Computed values

[GGA-PBEsol] NaAg3Li2Sb2 (P3m1) (remark: doubtful: the cell and its end members may not have kept one structure): mixing enthalpy with respect to P63/mmc Na2LiSb and P63/mmc Ag2LiSb = -2.110 meV per atom